Computed values

## WOSe (P-6m2)
rev-vdW-DF2 results
a-axis lattice constant: 3.031 Å
c: 11.85 Å
mass density: 9.822 g/cm³
mean nearest-neighbour distance: 2.314 Å
minimum first-shell distance around W: 2.118 Å
longest W–X distance (X = first-shell neighbor): 2.510 Å

## Bi2SeTe2, freestanding sheet, -2% in-plane uniaxial strain perpendicular to the shortest lattice vector
PBE results
remark: doubtful
hole eff. mass (directional harmonic avg.): 0.418 m0

## TaSiC2 (P3m1), P3m1 configuration, 25% heteroatomic pairs
PBE results
remark: doubtful: it includes the strain energy of another functional's geometry
energy relative to the P63mc ordering: -83.53 meV/atom

## YScN2 (C2/m)
rev-vdW-DF2 results
remark: doubtful: it includes the strain energy of another functional's geometry
E_f: -2.0 eV per atom